Crystal & Space group & System & Theory & Remark & Hole effective mass m_h* harmonically averaged over directions [m_e] \\
\hline
C2ClNO & P-1, #2 & under an applied pressure of 1 GPa & rev-vdW-DF2 & doubtful & 3.835 \\